Calculated properties

Formula & Method & Shortest C-Ir distance (adsorbate C, surface Ir) [Å] & Shortest O-Ir distance (adsorbate O, surface Ir) [Å] & Maximum C-C bond length within the adsorbate [Å] & C-H bond length of the adsorbed species [Å] & C-O bond length of the adsorbed species [Å] \\
\hline
CCCHO on Ir(100) & rev-vdW-DF2 & 2.01 & 2.15 & 1.44 & 1.10 & 1.38 \\